Calculated properties

Hf2Cr3Fe (R-3m) | optPBE-vdW (remark: doubtful: it includes the strain energy of another functional's geometry) | E_form -0.14 eV per atom
Ru3Pd3Al5Ge (Cmm2) | PET-OMAD-S (machine-learned potential) | E_form -0.77 eV per atom
HgCu3S3Te (P3m1) | HSE (remark: doubtful: it includes the strain energy of another functional's geometry) | E_form -0.06 eV per atom
Al7PSb6 (I-4m2) | SCAN (remark: doubtful: it includes the strain energy of another functional's geometry) | E_form -0.25 eV per atom
Cu2HgIn2S5 (Cm) | MACE-MPA-0 (machine-learned potential) | E_form -0.42 eV per atom
CsNaMnCl4Br2 (I-4m2) | revTPSS (remark: doubtful: it includes the strain energy of another functional's geometry) | E_form -1.31 eV per atom
Nb2Sn3S3Se7 (P3m1) | r²SCAN+rVV10 | E_form -0.66 eV per atom
BaAs2Nb2O9 (I4/mmm) | rev-vdW-DF2 | E_form -2.28 eV per atom
Pu2Fe (P-62m) | GGA-PBEsol (remark: doubtful) | E_form -0.07 eV per atom
C6H12Cl2HgN4Se3 (P-1) | r²SCAN+D3(BJ) | E_form -0.17 eV per atom
CsErCdSe3 (Cmcm) | PET-OMat-S (machine-learned potential) | E_form -1.36 eV per atom
ordered GeS0.8Se1.2 (C2/m) | rev-vdW-DF2 | E_form -0.20 eV per atom